Calculated properties

Q: What does HSE06 hybrid DFT give for a hydrogen–titanium defect pair (Hᵢ–Ti_Al) in wurtzite AlN (charge +1, spin 1/2, about Cs symmetry, nucleus: N with 3 Al at 1.88 to 1.89 Å and 1 Ti at 2.07 Å, 2.07 Å from the atom with the most spin) (remark: this charge is never the stable one)?
A: The ¹⁴N Fermi contact hyperfine constant is -3.13 MHz, the ¹⁴N anisotropic hyperfine constant b (A∥ = a + 2b) is 1.47 MHz, the ¹⁴N quadrupole coupling constant e²qQ/h is 0.25 MHz, the asymmetry parameter of the electric-field-gradient (EFG) tensor is 0.79, the atomic spin population (Voronoi partitioning) is 0.028 electrons and the s-orbital spin population in the atom's PAW sphere is -0.001 electrons.

Task: estimate the PBEsol on HSE06 geometries result for an indium–cadmium defect pair (In_Ga–Cd_Ga) in wurtzite GaN (charge +1, spin 1, about C1 symmetry, nucleus: N with 3 Ga at 1.94 to 1.96 Å and 1 Cd at 2.19 Å, with the most spin).
Answer: ¹⁴N Fermi contact hyperfine constant 3.34 MHz, ¹⁴N anisotropic hyperfine constant b (A∥ = a + 2b) 4.36 MHz, ¹⁴N quadrupole coupling constant e²qQ/h 0.63 MHz and atomic spin population (Voronoi partitioning) 0.227 electrons